DFT results

crystal  space group  system  functional  remark  result
silicon dimer terminated by H3C– (left) and –H (right) at a strain of +2%  -  -  VASP (PBE, initial state)  -  Si(2p) core-electron binding energy shift at the right atom -0.05 eV
cubic Rb2Ge2O3  I213  -  the study of doping limits (r2SCAN, against HSE06's band edges)  -  p-type doping limit relative to the valence band maximum -0.77 eV; depth of the n-type pinning level below the bottom of the conduction band 0.81 eV
GaP with 50% InP, doped with 10^18.9 cm⁻³ Mg, grown at 1000 °C with anion share 0.8 and 10^−2 bar of hydrogen, annealed at 500 °C  -  -  VASP (PBEsol)  -  log10 of the hole concentration in cm⁻³ 18.90; log10 dopant solubility [cm^-3] 19.19; μ − μ_sat -0.0957 eV
Cu2Ga2Al  P-3m1  (10-10) surface  r²SCAN  -  γ_surf 1.04 J m-2
tetragonal La2IrSn  I4/mmm  (100) slab  r2SCAN+rVV10  -  work function 2.60 eV
20 µm of 4H-B4AsP3, doped to 7e15 cm⁻³  -  -  GGA-PBEsol  -  mixing energy relative to the binary end members 16.4 meV atom⁻¹
monoclinic Tl2TaOF5  Cm  -  HSE  -  calculated bandgap energy 5.33 eV
monoclinic La2Fe2Si2C  C2/m  -  r²SCAN  -  total magnetic moment per atom 0.00 μB/atom
Br–Si–NH–Si–H dimers  -  -  GGA-PBE  -  E_strain + E_steric 0.18 eV per dimer; ionization energy 4.64 eV
rhombohedral HgIn  R-3m  (11-20) slab  GGA-PBE  -  work function 3.94 eV
LaRe2  Fd-3m  -  GGA-PBE  -  mass density 14.04 g/cm^3; energy above the lowest-energy combination of other phases 166 meV atom⁻¹; E_coh per atom 6.47 eV per atom; N(E_F) 1.30 per eV per atom
CdTe doped with arsenic (10^17.3 cm⁻³) and chlorine (10^16.8 cm⁻³) at a growth temperature of 420 °C and an anion share of 0.2  -  -  VASP (PBEsol)  in holes, at the solubility limit  log10 of the doping limit per cubic centimeter 18.46
orthorhombic Tl3GaS3  Cmc21  -  HSE  -  calculated bandgap energy 1.82 eV
TbThAl6  P-6m2  -  r²SCAN  -  heat of formation -0.46 eV per atom
hexagonal TbTh2Al6  P6/mmm  -  r²SCAN  -  volume per atom 22.4 Å^3/atom
monoclinic TlGaF4  C2/c  -  r2SCAN+rVV10  -  mass density 6.88 g/cm^3; energy above the lowest-energy combination of other phases -34 meV atom⁻¹; E_coh per atom 4.16 eV per atom